First-principles data

Q: What does HISS give for Ag_Hf in m-HfO2 (net spin 1 μB at charge 0 and 0 μB at charge -1) (remark: one charge is never the lowest (negative U); this method missed its lab check)?
A: The acceptor ionization energy (0/-1) is 1.65 eV and the (0/-1) thermodynamic transition level below the conduction band edge is 4.92 eV.

Task: estimate the rev-vdW-DF2 result for the Mo vacancy in free-standing monolayer 2H-MoS2 under 4% biaxial tensile strain (remark: such values missed their lab check).
Answer: (-1/-2) thermodynamic transition level above the valence band edge 1.38 eV, (-1/-2) thermodynamic transition level below the conduction band edge -0.48 eV and vacuum-referenced (-1/-2) charge transition level -4.56 eV

Q: What does DD-r²SCAN give for Pd_Si in alpha-quartz SiO2 (net spin 1 μB at charge -1 and 0 μB at charge -2, in a metastable form at charge -1) (remark: a lower state was found)?
A: The (-1/-2) thermodynamic transition level above the valence band edge is 6.57 eV and the (-1/-2) thermodynamic transition level below the conduction band edge is 4.01 eV.

Task: estimate the r²SCAN with HSE06 band edges result for B_In in ZnInGaO4 in R3m, no. 160 (remark: the carriers may be the host's own; a charge may not be stable; the host's gap may be too narrow; the carriers probably lie mostly on the host's atoms).
Answer: (+2/0) thermodynamic transition level above the valence band edge 0.64 eV and (+2/0) thermodynamic transition level below the conduction band edge 2.38 eV

Task: estimate the DD-RSH-CAM result for Li on W's site in 2H-WS2 in P63/mmc.
Answer: acceptor ionization energy (0/-1) 0.26 eV, (0/-1) thermodynamic transition level below the conduction band edge 1.36 eV, (-1/-2) thermodynamic transition level above the valence band edge 1.02 eV and (-1/-2) thermodynamic transition level below the conduction band edge 0.60 eV

Task: estimate the HSE06 hybrid DFT result for the F_O–Vac_O complex in ordered Hf0.5Zr0.5O2 in Pc, no. 7 (an ordered alloy, in its lowest form at each charge) (remark: not checked against measurements).
Answer: (+1/0) thermodynamic transition level above the valence band edge 4.95 eV, pressure derivative of the (+1/0) level position above the valence-band maximum 8 meV/GPa and pressure coefficient of the depth of the (+1/0) charge transition level below the conduction band edge 3 meV/GPa

Task: estimate the r2SCAN meta-GGA result for Fe_i in 4H-SiC (net spin 2 μB at charge 0 and 1 μB at charge -1) (remark: this method missed its lab check).
Answer: acceptor ionization energy (0/-1) 2.01 eV and (0/-1) thermodynamic transition level below the conduction band edge 0.59 eV

Task: estimate the r²SCAN with HSE06 band edges + a hydrogenic model with r²SCAN's band mass result for Zr on Sr's site in cubic SrTiO3 in Pm-3m (remark: less sure for a partly filled d or f shell; the host's gap is unsure).
Answer: (+2/+1) thermodynamic transition level above the valence band edge 3.33 eV, (+2/+1) thermodynamic transition level below the conduction band edge 0.00 eV, (+1/0) thermodynamic transition level above the valence band edge 3.33 eV and donor ionization energy (+1/0) 0.00 eV

Q: What does DD-r²SCAN give for Ti_Zr in monoclinic ZrO2 in P21/c, no. 14 (in its lowest form at each charge) (remark: not checked against measurements)?
A: The acceptor ionization energy (0/-1) is 4.07 eV, the pressure derivative of the (0/-1) level position above the valence-band maximum is 26 meV/GPa and the pressure coefficient of the depth of the (0/-1) charge transition level below the conduction band edge is -25 meV/GPa.

Task: estimate the HSE06 hybrid DFT result for Mo_i in hafnon (HfSiO4) (remark: a lower state may be missing; less sure for a partly filled d or f shell; the host's gap may be too narrow; this method missed its lab check).
Answer: (+1/0) thermodynamic transition level above the valence band edge 5.05 eV, donor ionization energy (+1/0) 2.17 eV, (0/-2) thermodynamic transition level above the valence band edge 5.70 eV, (0/-2) thermodynamic transition level below the conduction band edge 1.51 eV, (-2/-4) thermodynamic transition level above the valence band edge 6.36 eV and (-2/-4) thermodynamic transition level below the conduction band edge 0.85 eV

Q: What does G0W0@r²SCAN + r²SCAN relaxation energies give for Zn_Ce in cubic CeO2 (remark: r2SCAN misplaces the host's 4f levels; the host's gap may be too narrow; the carriers probably lie mostly on the host's atoms; not converged with the cell's size; not checked against measurements)?
A: The (+1/0) thermodynamic transition level above the valence band edge is 1.00 eV.

Task: estimate the r2SCAN meta-GGA result for S_O in corundum (Al2O3) (net spin 1 μB at charge +3 and 0 μB at charge +2, in a metastable form at charge +2) (remark: it has rearranged away from the named sites; one charge is never the lowest (negative U); this method missed its lab check).
Answer: (+3/+2) thermodynamic transition level above the valence band edge 1.03 eV and (+3/+2) thermodynamic transition level below the conduction band edge 6.12 eV